| Formula | Space group | System | Method | Remark | E_surf [J/m²] |
|---|---|---|---|---|---|
| BePt4S5(111) surface | P42/m | - | r²SCAN | - | 0.9 |
| vanadium dioxide(B) | - | (001) facet | r²SCAN | - | 0.6 |
| LaCuZnAs2(0001) surface | P3m1 | - | r²SCAN | may be polar | 0.6 |
| Pd2CuSn(212) surface | P4/mmm | - | r²SCAN | - | 1.1 |
| WO3 | P212121 | (011) surface | r²SCAN | - | 0.5 |
| Ag2MgSiS4(112) surface | I-4 | - | r2SCAN+rVV10 | - | 0.7 |
| Rb16PdGe7Cl46(100) surface | I4/mmm | - | r2SCAN+rVV10 | - | 0.6 |
| Fe3RhO6(01-12) surface | R3 | - | r2SCAN+U | - | 1.4 |
| Sc2Pt2SnTe | I-42d | (101) surface | r²SCAN | - | 1.2 |
| Bi2Cu3PdO7(10-1) surface | P2/m | - | r²SCAN | may be polar | 0.9 |
| Hf2ReH(015) surface | Immm | - | r2SCAN+rVV10 | perhaps lowered by a distortion | 1.8 |
| CuAl2-type Ta2Ni(112) surface | - | NM calculation | r²SCAN | - | 2.9 |
| Cs9Sc(BO3)4(20-1) surface | C2 | - | r²SCAN | - | 0.2 |
| Mg2TiO3(11-22) surface | P31m | - | r²SCAN | - | 1.0 |
| ordered Ga0.5Al0.5N(11-23) surface | R3m | - | r²SCAN | may be polar | 2.8 |
| thionyl fluoride(11-2) surface | Cm | - | r2SCAN+rVV10 | perhaps lowered by a distortion | 0.4 |
| Cr3MnB8(10-1) surface | Pm | - | r²SCAN | - | 2.3 |
| Ca5P8(10-1) surface | C2/m | - | r²SCAN | - | 0.7 |
| LiNiPtSb(113) surface | P4/nmm | NM calculation | GGA-PBEsol | - | 1.0 |
| CuPd3O4(201) surface | Pnnm | - | r2SCAN+rVV10 | - | 1.7 |
| PbBiTe4(0001) surface | P-3m1 | - | r²SCAN | - | 0.1 |
| SrGe8O2 | P-3m1 | (10-12) surface | r²SCAN | - | 1.1 |
| MgAu2O4 | I41/a | (100) surface | r²SCAN | may be polar | 1.5 |
| TaGeSi(101) surface | I4mm | - | r²SCAN | - | 1.9 |